Computed values

| Crystal | Space group | System | Theory | Remark | Result |
|---|---|---|---|---|---|
| α-quartz SiO2(0001), fully dehydroxylated, Si–O–Si bridged | - | etch step (*O)3SiF + H2O(g) → (*O)2SiF(OH) + *OH (H2O breaking the Si-O back bond; once the site has reacted with 1 HF), 1.44 nm² cell | transition-state theory on HSE06-D3(BJ)//r2SCAN+rVV10 with a ωB97M-V cluster correction | r2SCAN+rVV10 missed its lab check on barriers | log10(r/s⁻¹) for barrier crossing per vacant site from the gas at 1 Torr and 25 °C -17.0; log10(r/s⁻¹) for barrier crossing per vacant site from the gas at 1 Torr and 250 °C -8.8; log10(r/s⁻¹) for barrier crossing per vacant site from the gas at 1 Torr and 600 °C -4.3; log10 k (k in s⁻¹, reaction from the adsorbed state, 25 °C) -11.3; log10 k (k in s⁻¹, reaction from the adsorbed state, 250 °C) -1.7 |
| isolated Ag adatom at the A-type step (square microfacet) of Pt(111) | - | - | GGA-PBEsol | - | ΔE(terrace → step foot) -0.708 eV |
| amorphous indium-gallium oxide (3:1 In:Ga) | - | H atom (neighbours In at 1.97 Å (which has 5 O), In at 2.12 Å (5 O), In at 2.38 Å (5 O); nearest O at 2.60 and 2.62 Å) at an O vacancy holding one H (charge +1; as H on metal; the missing O was bonded to 4 In; nearest metals In at 2.2 Å, In at 2.3 Å, In at 2.3 Å, In at 2.4 Å and In at 3.6 Å) | r²SCAN | such values missed their lab check, which had only other elements; a learned potential made the glass | ²H NMR quadrupolar coupling parameter C_Q -0.023 MHz; asymmetry parameter η of the electric field gradient tensor 0.60 |
| h-boron nitride | P63/mmc | N monovacancy, net spin 1 μB at charge 0 and 0 μB at charge -1 | HSE | such values missed their lab check | photoluminescence linewidth at 0 K for recombination of a conduction-band electron with the defect in charge state 0 0.44 eV; luminescence band width at 0 K for capture of a hole by the defect with charge -1 0.54 eV |